DFT results

RhPdNiAl intermetallic in F4̄3m by PBEsol+DMFT -> calculated band gap 0.0 eV
LaNiCuSi₂ (lanthanum nickel copper silicide) in I4̄m2, (100) facet, 6.1 Å thick by DFT-PBEsol -> surface energy 1.6 J/m²
C2 S1 Sc4 Se1 in P6̄m2, (112̄0) facet, 8.6 Å thick by DFT-HSE06 -> calculated smallest direct gap 1.062 eV
RhCo₂Pt intermetallic, (100) slab, thickness ≈ 7 Å, Al substituted for the outermost Co by DFT-r2SCAN -> density of states within about 0.2 eV of the Fermi level 0.732 states/eV per atom, spin polarisation near the Fermi level -37.29 %, largest spin moment on one atom 1.980 μB
Al1 Ga2 N1 P2 in Cm by rev-vdW-DF2 -> calculated gap between filled and empty levels 0.000 eV
MgSc2N in P63/mmc, (11-20) surface, 4.8 Å film by DFT-HSE06 (remark: doubtful: it includes the strain energy of another functional's geometry) -> surface energy 1.4 J/m²
K2Mo2O7 in P-1, N substituting for O (site 3 of 7), 1 in 28 by DFT (LDA) -> net spin moment of the cell 1 μB, largest spin moment on one atom 0.820 μB
SrCuAl₂ intermetallic in R3̄m by PBEsol+U -> density of states within about 0.4 eV of the Fermi level 0.585 states/eV per atom
Co3Si3Ge in Cm by SG4 (remark: doubtful: the cell and its end members may not have kept one structure) -> energy of mixing from Co3Ge4 and Co3Si4 in the C2/m structure -0.443 meV/atom
Ti₆Rh₇Al₁₆ intermetallic in Fm3̄m, neutral Mgᵢ, cell size N_atoms = 29 by rev-vdW-DF2 -> density of states within about 0.4 eV of the Fermi level 0.521 states/eV per atom
In2NSb in Pmc21 by DFT-PBEsol -> elastic Debye temperature 206.1 K
Sr₃Rh₇Cu₂ intermetallic in C2/m, neutral V_Cu, 36-site supercell, all Δμ = 0 relative to the elemental phases by DFT-r2SCAN -> formation energy 1.2 eV